DFT results

BiSbTe2Se (space group R3m) | PBE0+D3(BJ)-ATM (remark: doubtful: it includes the strain energy of another functional's geometry) | energy of mixing from BiSbTe3 and BiSbSe3 in the R3m structure: 5.285 meV/atom
Bi2Sb2Te5Se (space group Pm) | PBE+D3(BJ) | energy of mixing from BiSbTe3 and BiSbSe3 in the R3m structure: 5.277 meV/atom
ordered BiSbTe₁.₅Se₁.₅ (space group Pm, #6) | DFT-LDA (remark: doubtful: it includes the strain energy of another functional's geometry) | energy of mixing from BiSbTe3 and BiSbSe3 in the R3m structure: 16.63 meV/atom